Calculations on the point defect B_C in 4H-carborundum (space group P63mc, No. 186) (k configuration on the C sublattice, M(q = +1) = 2 μ_B, M(q = 0) = 1 μ_B) with DD-r2SCAN yield a mass-weighted displacement ΔQ between charge states +1 and 0 of 0.77 amu^½ Å and a largest atom displacement on changing charge state, +1/0 of 0.07 Å.
With DD-r2SCAN, we obtain for Be on Si's site in α-quartz SiO2 (space group P3221) (net spin 0 μB at charge 0 and 1 μB at charge -1) (remark: the spin is unsure) a mass-weighted displacement ΔQ between charge states 0 and -1 of 10.27 amu^½ Å and a largest atom displacement on changing charge state, 0/-1 of 1.14 Å.
With DD-r2SCAN, we obtain for S on O's site in alpha-Al2O3 (space group R-3c) (net spin 1 μB at charge +1 and 0 μB at charge 0) (remark: one charge is never the lowest (negative U)) a mass-weighted displacement ΔQ between charge states +1 and 0 of 1.35 amu^½ Å and a largest atom displacement on changing charge state, +1/0 of 0.14 Å.
With r2SCAN, we obtain for the (B_Si + Zn_Si) complex in c-elemental silicon (N↑ − N↓ equivalent to 0 μB at q = -1 and 1 μB at q = -2) (remark: the pair isn't bound at some charges) a mass-weighted displacement ΔQ between charge states -1 and -2 of 3.28 amu^½ Å and a largest atom displacement on changing charge state, -1/-2 of 0.37 Å.
Calculations on a normal Si-Si bond near the interface between SiO2 and Si0.5Ge0.5(001) strained to the Si lattice constant (1.4 Å into the Si0.5Ge0.5 from interface 1, at a site bonded to 1 Ge + 1 O + 2 Si) with HSE06 (remark: one site in one model; one charge is only metastable; this method missed its lab check; includes rebonding) yield a mass-weighted displacement ΔQ between charge states +2 and 0 of 15.3 amu^½ Å.
Calculations on the point defect Os_Zr in monoclinic zirconium(IV) oxide (N↑ − N↓ equivalent to 1 μB at q = -1 and 0 μB at q = -2) with r2SCAN yield a mass-weighted displacement ΔQ between charge states -1 and -2 of 4.19 amu^½ Å and a largest atom displacement on changing charge state, -1/-2 of 0.25 Å.
With r2SCAN, we obtain for the point defect Mo_i in m-hafnium(IV) oxide (total magnetization (μB): 1 for q = +3, 2 for q = +2, metastable minimum for q = +3) a mass-weighted displacement ΔQ between charge states +3 and +2 of 1.92 amu^½ Å and a largest atom displacement on changing charge state, +3/+2 of 0.10 Å.
Calculations on the (C_Si + H_i) complex in β-trisilicon tetranitride (total magnetization (μB): 1 for q = 0, 0 for q = -1, metastable minimum for q = 0) with HISS (remark: it has rearranged away from the named sites; one charge is never the lowest (negative U)) yield a mass-weighted displacement ΔQ between charge states 0 and -1 of 1.03 amu^½ Å and a largest atom displacement on changing charge state, 0/-1 of 0.11 Å.
Calculations on Zn on Ga's site in InGaZnO4 (space group P2/m) (with its cations ordered, net spin 2 μB at charge +1 and 1 μB at charge 0, in a metastable form at charge +1) with HSE06 yield a mass-weighted displacement ΔQ between charge states +1 and 0 of 2.58 amu^½ Å and a largest atom displacement on changing charge state, +1/0 of 0.14 Å.
With HSE06, we obtain for the point defect Mn_Ge in alpha-germanium (N↑ − N↓ equivalent to 4 μB at q = -1 and 5 μB at q = -2) a mass-weighted displacement ΔQ between charge states -1 and -2 of 2.10 amu^½ Å and a largest atom displacement on changing charge state, -1/-2 of 0.07 Å.
With DD-r2SCAN, we obtain for interstitial Ga in wurtzite GaN (space group P63mc) (net spin 1 μB at charge +2 and 0 μB at charge +1) a mass-weighted displacement ΔQ between charge states +2 and +1 of 6.47 amu^½ Å and a largest atom displacement on changing charge state, +2/+1 of 0.69 Å.
Calculations on H_i near the interfaces of the HfO2/SiO2/Si(110) stack (2.7 Å into the amorphous SiO2 from interface 3, the second interface of SiO2 with HfO2, bonded to 1 O at charge +1, bonded to 2 Hf at charge -1) with HSE06 (remark: one site in one model; one charge is only metastable; its depth differs with its charge; this method missed its lab check; includes rebonding) yield a mass-weighted displacement ΔQ between charge states +1 and 0 of 8.5 amu^½ Å.
With HISS, we obtain for a vacancy of Al in wurtzite AlN (space group P63mc) (net spin 2 μB at charge +1 and 3 μB at charge 0) (remark: may be a broken-symmetry spin state) a mass-weighted displacement ΔQ between charge states +1 and 0 of 1.08 amu^½ Å and a largest atom displacement on changing charge state, +1/0 of 0.10 Å.